NbSiC₂ (P6₃mc, no. 186) | PET-OMAD-S (machine-learned potential) | Voigt–Reuss–Hill shear modulus 76.50 GPa | VRH Young's modulus 202.8 GPa | second-order elastic constant C11 327.3 GPa | second-order elastic constant C12 116.3 GPa | second-order elastic constant C13 118.0 GPa | second-order elastic constant C33 392.9 GPa